Calculated properties

Formula, Symmetry, System, Method, Remark, Result
Mo2SSe2Te, "Cm, No. 8", "two-dimensional (2D) nanosheet, N = 2 layers", r²SCAN+D3(BJ), doubtful, ionization energy 5.36 eV
intermetallic Ag5Al, -, "(10-10)-oriented film, thickness ≈ 9 Å, indexed as {11-20} in the underlying hexagonal cell, Li substituted for the outermost Ag", DFT-r2SCAN, -, calculated band gap 0.00 eV
lanthanum iridium antimonide La5Ir2Sb, "Fmmm, No. 69", "neutral antimony vacancy, 32-atom supercell, referenced to the pure elements", DFT-HSE06, doubtful: it includes the strain energy of another functional's geometry, formation energy 3.51 eV
hafnium zirconium molybdenum carbide Hf2Zr2MoC5, "R3m, No. 160", "neutral zirconium vacancy (site 2 of 2), 30-atom supercell, referenced to the pure elements", PET-MAD-S 1.6 (machine-learned potential), -, formation energy 8.87 eV
Pd2GeO6, -, "neutral O vacancy (next to 3 Pd) in a sheet, 27-atom cell", DFT (LDA), -, calculated widest gap near the Fermi level 0.888 eV; calculated gap between filled and empty levels 0.888 eV
MnNi3Ga2, P-3m1, "(11-20) surface, 8.1 Å film", DFT-r2SCAN, -, density of states within about 0.2 eV of the Fermi level 0.521 states/eV per atom; spin polarisation near the Fermi level -19.13 %; largest spin moment on one atom 4.127 μB
barium hafnium sulfide BaHfS3, "Cmmm, No. 65", "hafnium-site niobium, site fraction 1/6", DFT-r2SCAN, -, substitution energy 2.37 eV
VTi2Si2Ge(010) surface, "Cmmm, No. 65", 12.8 Å thin film, r²SCAN+rVV10, -, density of states within about 0.2 eV of the Fermi level 0.573 states/eV per atom
intermetallic Hf2MnIr, "P4/mmm, No. 123", -, r²SCAN+rVV10, -, density of states within about 0.4 eV of the Fermi level 0.311 states/eV per atom
Nb3Ti3GeSi2, "P-62m, No. 189", -, MACE-MPA-0 (machine-learned potential), -, elastic constant C44 138.9 GPa; Poisson's ratio (Hill average) 0.250; longitudinal speed of sound in a polycrystal 7.073 km/s; transverse speed of sound in a polycrystal 4.085 km/s; elastic Debye temperature 537.6 K
HfGeO4(001) surface, "P21212, No. 18", 11.0 Å thin film, sX-LDA, -, calculated smallest direct gap 3.248 eV
Mo2Nb2CN3, "P2/m, No. 10", "nitrogen-site phosphorus (site 2 of 3), site fraction 1/12", DFT-r2SCAN, -, density of states within about 0.4 eV of the Fermi level 0.295 states/eV per atom
intermetallic Ru3CoNiAl5, "P4mm, No. 99", -, MACE-MPA-0 (machine-learned potential), -, shear modulus (Hill average) 111.1 GPa; Young's modulus (Hill average) 276.9 GPa; elastic constant C11 322.2 GPa; elastic constant C12 118.0 GPa; elastic constant C13 104.7 GPa; elastic constant C33 335.9 GPa
titanium tantalum indium carbide Ti3TaIn2C2, "P3m1, No. 156", -, DFT-PBEsol, -, density of states within about 0.4 eV of the Fermi level 0.372 states/eV per atom
Sn3VS3Se5, "Pm, No. 6", "two-dimensional (2D) nanosheet, N = 2 layers", optPBE-vdW, -, density of states within about 0.2 eV of the Fermi level 0.291 states/eV per atom; spin polarisation near the Fermi level 57.37 %; largest spin moment on one atom 0.971 μB
In2ZnMgSi2N6, "P1, No. 1", -, DFT (LDA), -, electron effective mass 0.27 electron masses
W3TaSe5Te3, "P3m1, No. 156", -, r²SCAN+rVV10, -, density of states within about 0.4 eV of the Fermi level 0.244 states/eV per atom
Rh2Ga2Ge, P-3m1, -, DFT-PBEsol, without LO-TO splitting, highest zone-center phonon 235 cm⁻¹
zirconium nickel phosphide ZrNi4P2, "P42/mnm, No. 136", "neutral nickel vacancy, supercell of 28 atoms", DFT-PBEsol, -, density of states within about 0.4 eV of the Fermi level 0.709 states/eV per atom
magnesium manganese oxide MgMn2O8, "P-3m1, No. 164", -, HSE06+D3, doubtful: it relaxed to a cell whose proportions differ from the given one's by over 8%, calculated smallest direct gap 3.055 eV; hole mass (harmonic mean over directions) 3.047 m_e
B4PAsSb2, R3m, -, DFT-PBEsol, -, bulk modulus 124 GPa
intermetallic W3Mo, "P4/mmm, No. 123", "neutral oxygen interstitial, 32-atom supercell, referenced to the pure elements", DFT-HSE06, doubtful: it includes the strain energy of another functional's geometry, formation energy 0.79 eV
Mn, "P6/mmm, No. 191", -, DFT-r2SCAN, -, density of states within about 0.4 eV of the Fermi level 1.105 states/eV per atom
BaIrO3, C2/c, "Ca substituting for Ba (10-fold site), 1 in 6", DFT-r2SCAN, doubtful: it includes the strain energy of another functional's geometry, substitution energy 0.32 eV
scandium indium gallium nitride ScInGaN3, "P3m1, No. 156", "neutral gallium vacancy (site 1 of 2), supercell of 36 atoms", DFT-HSE06, -, calculated widest gap near the Fermi level 0.508 eV; calculated gap between filled and empty levels 0.508 eV; net spin moment of the cell 3 μB; largest spin moment on one atom 0.663 μB
CuAl2-type In2Ag, -, "silver-site yttrium, with 25% yttrium", r²SCAN+SOC, -, density of states within about 0.4 eV of the Fermi level 0.399 states/eV per atom
intermetallic RuPtNiAl3, "P4mm, No. 99", "neutral nickel vacancy, 24-atom supercell, referenced to the pure elements", SevenNet-l3i5 (machine-learned potential), -, formation energy 1.07 eV
HfPo(001) surface, "Fm-3m, No. 225", 5.9 Å thin film, PBEsol+SOC, doubtful, density of states within about 0.2 eV of the Fermi level 0.963 states/eV per atom
Sn2PtS6, C2/m, -, MACE-MPA-0+D3(BJ) (machine-learned potential), -, formation energy -0.52 eV per atom
sodium cadmium arsenide NaCd4As3, "R-3m, No. 166", "(11-20) surface, 6.7 Å thin film", DFT (LDA), -, density of states within about 0.2 eV of the Fermi level 0.122 states/eV per atom
Y3SnTe2, Immm, -, DFT-HSE06, -, formation energy -1.41 eV per atom
SnNiRhLaAs(100) surface, "P4/nmm, No. 129", 6.4 Å thin film, vdW-DF-cx, doubtful: it includes the strain energy of another functional's geometry, surface energy 1.40 J/m²